First-principles data

Formula & System & Theory & Zinc–carboxyl oxygen bond length [angstrom] & d(Zn–OH) [angstrom] & Distance from Zn to the nearest coordinated water oxygen [angstrom] & Maximum Zn–O distance to coordinated water [angstrom] \\
\hline
aqueous [Zn(C$_3$H$_2$O$_4$)(OH)(H$_2$O)$_3$]⁻ ion & distorted trigonal bipyramidal, singlet, ligand bound by 1 carboxyl O; ligand, in any protonation state: malonate & B3LYP-D4/C-PCM with no outer waters & 2.029 & 1.912 & 2.085 & 2.247 \\